Computed values

Within LAK on r²SCAN geometries, an H atom (neighbours Ga at 1.65 Å (which has 3 O), In at 1.96 Å (3 O); nearest O at 2.78 and 2.80 Å) at an O vacancy holding one H (charge -1; as H on metal; the missing O was bonded to 2 In and 1 Ga; nearest metals Ga at 1.9 Å, In at 2.0 Å, In at 3.1 Å, Zn at 3.1 Å and In at 3.8 Å) in amorphous InGaZnO4 of low density (4.75 g/cm³) (remark: such values missed their lab check, which had only other elements; a learned potential made the glass; it may ionize in a larger cell; metals trap two of the electrons, and in HSE06 such forms are almost never as stable as charge +1) is found to have a ²H quadrupole coupling constant C_Q of 0.058 MHz and an asymmetry ηQ of the quadrupole coupling tensor of 0.56.